formula  space group  case  functional  result
WMoS4  R3m  -  r²SCAN+D3(BJ)  lattice constant a 3.170 Å; lattice constant c 74.04 Å
tetragonal Ni-Au-Zn compound Ni$_{3}$Au$_{2}$Zn$_{3}$  P$\bar{4}$m2, no. 115  Li incorporated on the Au sublattice (next to 4 Ni and 8 Zn), with 12.5% lithium  r2SCAN  lattice constant a 3.723 Å; lattice constant c 7.565 Å; mean distance from the doped site to its 12 nearest neighbours 2.632 Å; change in volume per atom -1.149 %
hexagonal strontium calcium germanide SrCaGe  P$\bar{6}$2m, no. 189  -  r2SCAN  lattice constant a 8.091 Å; lattice constant c 4.863 Å; density 3.620 g/cm³; mean distance to the nearest neighbour 3.179 Å; shortest distance between two atoms 3.051 Å
Mg3Pt2PdGa3  P-62m  -  r2SCAN  lattice constant a 6.940 Å; lattice constant c 3.610 Å; density 8.588 g/cm³; mean distance to the nearest neighbour 2.643 Å; shortest distance between two atoms 2.574 Å
monoclinic lead tin telluride Pb$_{5}$SnTe$_{6}$  P2/m, no. 10  -  r2SCAN  lattice constant a 7.973 Å; lattice constant b 4.601 Å; lattice constant c 11.27 Å
cubic Y-Ag-Cu-In compound YAgCuIn  F$\bar{4}$3m, no. 216  -  r2SCAN  lattice constant a 6.789 Å; density 7.962 g/cm³; mean distance to the nearest neighbour 2.940 Å; shortest distance between two atoms 2.940 Å
trigonal In$_{2}$Al$_{4}$N$_{5}$As  P3m1, no. 156  -  PBEsol  lattice constant a 3.351 Å; lattice constant c 17.02 Å
monoclinic CuBSSe  Cc, no. 9  -  HSE06  lattice constant a 7.330 Å; lattice constant b 7.330 Å; lattice constant c 5.821 Å; density 4.962 g/cm³; mean distance to the nearest neighbour 2.060 Å; β of the conventional cell 127.5 °